Compound & Symmetry & Theory & Electron effective mass m* [m_0] & observed \\
\hline
LaAgO2 & R-3m & r2SCAN & 0.83 & - \\
chalcopyrite CuGaSe2 & I-42d & r2SCAN & 0.09 & - \\
NaCl-type AgI & - & r2SCAN+rVV10 & 0.28 & AgI (phase not stated): electron mass 0.53 m_e (weighted average over directions) \\
Tl$_2$PtTiSe$_4$ & I4/mcm, no. 140 & r2SCAN+rVV10 & 0.31 & - \\
BaMgSi & Pnma, no. 62 & r2SCAN+rVV10 & 0.58 & - \\
LuSc(BO3)2 & P2/c & r2SCAN & 2.18 & - \\
SrPtBr$_6$ & R-3m, no. 166 & r2SCAN+rVV10 & 0.31 & - \\
Ba$_3$Pb$_5$S$_8$ & P1, no. 1 & r2SCAN+rVV10 & 0.43 & - \\
TlFeF$_4$ & P4/mmm, no. 123 & r2SCAN & 46.26 & - \\
Ca$_3$H$_4$Br$_2$ & I4/mmm, no. 139 & r2SCAN+rVV10 & 0.85 & - \\
BaTeO$_3$ & R3m, no. 160 & r2SCAN & 0.48 & - \\
BaCa6O7 & Immm & r2SCAN & 0.73 & - \\
CaZn$_4$O$_5$ & I-4, no. 82 & r2SCAN & 0.29 & - \\
TlAlSe$_2$ & I4/mcm, no. 140 & r2SCAN+rVV10 & 0.29 & - \\
monoclinic BaBiO$_3$ & C2/m, no. 12 & r2SCAN & 0.27 & - \\
PtS2 & P63mc & r2SCAN+rVV10 & 0.35 & - \\
Ba$_2$GePoO$_6$ & Fm-3m, no. 225 & r2SCAN & 0.31 & - \\
cubic CsSnCl$_3$ & Pm-3m, no. 221 & r2SCAN+rVV10 & 0.33 & - \\
YCuTe$_2$ & P6$_3$mc, no. 186 & r2SCAN+rVV10 & 0.56 & - \\
BaCu$_2$O$_2$ & I4$_1$/amd, no. 141 & r2SCAN & 0.38 & - \\
Cd$_3$SiO$_5$ & R3m, no. 160 & r2SCAN & 0.39 & - \\
Ruddlesden-Popper Ba$_3$Zr$_2$S$_7$ & I4/mmm, no. 139 & r2SCAN+rVV10 & 0.30 & - \\
BaPbSn$_2$O$_6$ & Imm2, no. 44 & r2SCAN & 0.27 & - \\
CaCdS$_2$ & R-3m, no. 166 & r2SCAN & 0.25 & - \\
CrSeBr & P4$_2$/mmc, no. 131 & r2SCAN & 0.14 & - \\
WSi2N4 & P63/mmc & r2SCAN & 0.51 & - \\
CuHgSBr & Pmma, no. 51 & r2SCAN+D4 & 0.32 & - \\
MgBe2P2 & P-3m1 & r2SCAN & 0.33 & - \\
BiInBr$_6$ & R-3, no. 148 & r2SCAN+rVV10 & 1.08 & - \\
LiBaP & P213 & r2SCAN+rVV10 & 0.88 & - \\
CaSnGeO5 & C2/c & r2SCAN & 0.36 & - \\
SiSe$_2$ & I-42d, no. 122 & r2SCAN+rVV10 & 0.60 & - \\